DFT results

Q: What does r2SCAN+rVV10 give for a Si dangling bond (backed by three Si, a centre of the Pb family) near the interface of SiO2 on pseudomorphic Si0.75Ge0.25(110) with the in-plane lattice constant of Si (0.7 Å into the Si0.75Ge0.25 from interface 2, total charge 0, reaction: Si• + H2O → Si-OH + H) (remark: one path at one site in one model; the bonds that change differ from those named; the released atom ends up bonded, not free; not checked against measurements)?
A: The transition-state energy relative to the isolated neutral dangling bond and gas-phase H2O is 0.82 eV.

Task: estimate the LC-ωPBE result for the dangling orbital on indium coordinated by two As and one O in the vicinity of the interface that Al2O3 forms with the In-terminated (001) surface of InAs (0.7 Å into the InAs from interface 2, the lower cation-terminated (001) face of InAs against Al2O3, total charge 0, reaction: In• + H2O → In-OH + H) (remark: one path at one site in one model; the released atom ends up bonded, not free; an end point may not be fully relaxed; not checked against measurements).
Answer: transition-state energy relative to the isolated neutral dangling bond and gas-phase H2O 1.68 eV